Simulation summary

Compound  Symmetry  System  Theory  Remark  Result
HgGaTeI  P3m1, no. 156  -  rVV10  -  bulk modulus K 24 GPa
MnVCo4Sn6  Immm, no. 71  -  r²SCAN  -  mass per unit volume 7.971 g/cc; average nearest-neighbour interatomic distance 2.650 Å; a-axis lattice constant 5.426 Å; unit-cell edge length b 8.867 Å; cell length c 9.126 Å; avg. distance from Mn to its 10 NNs 2.684 Å
KLiMgO2  C2/m, no. 12  -  PBEsol  without LO-TO splitting  highest Γ-point phonon frequency 602 cm^-1
Mn6BGe2  P-62m, no. 189  -  HSE06  -  near-Fermi-level density of states (DOS, window half-width ≈ 0.4 eV) 0.318 states/eV per atom; spin polarization P close to the Fermi level -47.83 %; largest local spin magnetic moment μ_spin 3.667 μ_B
Co4Ni  C2/m  -  MACE-MPA-0 (machine-learned potential)  without LO-TO splitting  highest Γ-point phonon frequency 244 cm^-1
RbKNa2Se2  P4mm, no. 99  -  HSE06  -  conduction-band effective mass 0.26 mₑ
CdGeN2  Pna21  -  r²SCAN  -  cell volume per atom 13 Å^3/atom
Hf2Zr3C2N3  I4/mmm, no. 139  -  r²SCAN+SOC  -  near-Fermi-level density of states (DOS, window half-width ≈ 0.2 eV) 0.240 states/eV per atom
NaFeS2O8  C2/m  neutral S vacancy, 36-atom cell  PBEsol+DMFT  not the ground state  largest long-lived d-shell local moment in the paramagnetic state 4.707 μ_B; largest instantaneous d-shell magnetic moment 4.736 μ_B
Cd5HgTe6  P1, no. 1  neutral Te monovacancy (site 2 of 6), 24-atom cell, from the pure elements  HSE06  -  defect formation enthalpy ΔH_f 2.0 eV
Co2Al5  P63/mmc  Pd substituting for Al (next to 6 Al and 6 Co), 1 in 20  BLYP  -  near-Fermi-level density of states (DOS, window half-width ≈ 0.4 eV) 0.383 states/eV per atom
Pd4GeSi3  Pm  Ni substituting for Si (site 3 of 3), 1 in 12  r²SCAN  -  a-axis lattice constant 5.676 Å; unit-cell edge length b 3.320 Å; cell length c 6.338 Å; doped-site bond distance d_avg, averaged over the 8 nearest neighbours 2.600 Å; volume change per atom -1.180 %
Nb6WZn  I4/mmm, no. 139  neutral Nb monovacancy (8-fold site), 32-atom cell, from the pure elements  PBEsol  -  defect formation enthalpy ΔH_f 2.8 eV
wolframite-type scandium tantalate  -  substitutional vanadium impurity at the Sc site, 1 in 4  HSE06  -  energy of substitution 2.7 eV
SrAgCu2  R3m  (11-20) surface, 4.3 Å film  PBEsol  -  near-Fermi-level density of states (DOS, window half-width ≈ 0.2 eV) 0.398 states/eV per atom
NbPd2  -  (010) slab, about 10 Å thick  PBEsol  -  work function Φ 4.5 eV